{"formula": "substrate-free Hf0.5Zr0.5O2 film with a thickness of 5 cation layers, cut parallel to the (111) plane of the polar Pca21 crystal", "case": "polar along c, Hf and Zr ordered in alternate layers, after adsorption of 3 H2O on each face of the 45 Å² cell", "xc": "r2SCAN+rVV10", "remark": "not checked against measurements", "effective coordination number CN_eff for cation plane 1, starting from the surface with positive polarization charge": 6.2, "effective coordination number CN_eff for cation plane 2, starting from the surface with positive polarization charge": 6.4, "effective coordination number CN_eff for cation plane 3, starting from the surface with positive polarization charge": 6.6, "effective coordination number CN_eff for cation plane 4, starting from the surface with positive polarization charge": 6.6, "effective coordination number CN_eff for cation plane 5, starting from the surface with positive polarization charge": 6.6}
{"formula": "unsupported (001) nanosheet comprising 6 cationic layers of t-ZrO2 (P42/nmc)", "case": "Miller indices refer to a 3.6 × 3.6 × 5.2 Å cell, 1×2 supercell, clean surfaces", "xc": "r2SCAN+rVV10", "remark": "not checked against measurements", "cation layer 1 effective coordination number (layers numbered from the surface, mean of top and bottom)": 4.6, "cation layer 2 effective coordination number (layers numbered from the surface, mean of top and bottom)": 5.8, "cation layer 3 effective coordination number (layers numbered from the surface, mean of top and bottom)": 6.2}
{"formula": "substrate-free HfO2 film with a thickness of 7 cation layers, cut parallel to the (011) plane of the polar Pca21 crystal", "case": "bare slab, polar direction along c", "xc": "r2SCAN+rVV10", "remark": "not checked against measurements; it may have no barrier to the lower form; only metastable", "effective coordination number CN_eff for cation plane 1, starting from the surface with positive polarization charge": 5.3, "effective coordination number CN_eff for cation plane 2, starting from the surface with positive polarization charge": 6.7, "effective coordination number CN_eff for cation plane 3, starting from the surface with positive polarization charge": 6.3, "effective coordination number CN_eff for cation plane 4, starting from the surface with positive polarization charge": 6.4, "effective coordination number CN_eff for cation plane 5, starting from the surface with positive polarization charge": 6.6, "effective coordination number CN_eff for cation plane 6, starting from the surface with positive polarization charge": 6.3}